Computed values

crystal, space group, functional, result, lab value
NaMgN, P-6m2, r2SCAN+rVV10, mean atomic volume 15.0 Å^3/atom, -
orthorhombic SrH2, -, r2SCAN+rVV10, D_calc 3.39 g/cm^3; E_compound − E_competing phases -594 meV per atom; cohesive energy per atom 2.89 eV per atom, "density = 3.26 g/cm³ (orthorhombic), cohesive energy = 2.69 eV per atom"